DFT results

We ran TASK on r2SCAN+rVV10 geometries on a shorted capacitor of polar (Pca21) Hf0.5Zr0.5O2 (001) between Mo(110) electrodes (8 cation planes thick, ordered alloy, bcc Mo strained to fit the film, abrupt single-domain model, polarization counted from cubic fluorite, with 1/2 F added for each outermost cation at its top interface) (remark: not checked against measurements; such voltages were far off in lab checks, mostly with the wrong sign) and found that its built-in potential difference at zero D field (electron SBH, top minus bottom) is 0.00 V.

We ran PBEsol on r2SCAN+rVV10 geometries on (001)-oriented polar orthorhombic Hf0.5Zr0.5O2 (space group Pca2_1) between short-circuited (110)-oriented tungsten electrodes (8 cation planes thick, ordered alloy, bcc W strained to fit the film, single domain, polarization counted from cubic fluorite, with Si in place of all the outermost cations at its top interface) (remark: not checked against measurements; an interface reacted; such voltages were far off in lab checks, mostly with the wrong sign) and found that its built-in potential difference at zero D field (electron SBH, top minus bottom) is -0.27 V.